HSE06 (on a learned potential's structures, which DFT didn't relax again where its forces were small, with any size correction from that potential's own relaxations, and in HSE06's lattice) run on MgHf2O5 (Cmcm), ion: Cu, by: interstitial, directions: 1 (remark: here with no correction for the supercell's size) finished: HSE06 diffusion barrier for interstitial copper along the most favourable path = 1.29 eV
a search for hops corrected in HSE06 (with a learned potential, which alone relaxed some or all structures) run on Y2In4O9 (P63cm), ion: Cu, by: interstitial, directions: 1 finished: HSE06 diffusion barrier for interstitial copper along the most favourable path = 0.98 eV
HSE06 (on a learned potential's structures, which DFT didn't relax again where its forces were small, with any size correction from that potential's own relaxations, and in HSE06's lattice) run on double perovskite MnCoY2O6, ion: Cu, by: interstitial, directions: 1 finished: HSE06 diffusion barrier for interstitial copper along the most favourable path = 1.17 eV
HSE06 (on a learned potential's structures, which DFT didn't relax again where its forces were small, with any size correction from that potential's own relaxations, and in HSE06's lattice) run on calcite-type chromium(III) borate, ion: Cu, by: interstitial, directions: 1 finished: HSE06 diffusion barrier for interstitial copper along the most favourable path = 0.57 eV
a search for hops corrected in HSE06 (with a learned potential, which alone relaxed some or all structures) run on wolframite-type indium vanadate (remark: here with no correction for the supercell's size) finished: HSE06 diffusion barrier for interstitial copper along the most favourable path = 0.5 eV
HSE06 (on a learned potential's structures, which DFT didn't relax again where its forces were small, with any size correction from that potential's own relaxations, and in HSE06's lattice) run on VSnO4 (Cmmm) (remark: here with no correction for the supercell's size) finished: HSE06 diffusion barrier for interstitial copper along the most favourable path = 0.36 eV
HSE06 (on a learned potential's structures, which DFT didn't relax again where its forces were small, with any size correction from that potential's own relaxations, and in HSE06's lattice) run on V6Mg4Ca5O24 (I4122), ion: Cu, by: interstitial, directions: 1 finished: HSE06 diffusion barrier for interstitial copper along the most favourable path = 2.90 eV
HSE06 (on a learned potential's structures, which DFT didn't relax again where its forces were small, with any size correction from that potential's own relaxations, and in HSE06's lattice) run on Ca6HfO8 (Fm-3m), ion: Cu, by: interstitial, directions: 1 finished: HSE06 diffusion barrier for interstitial copper along the most favourable path = 3.49 eV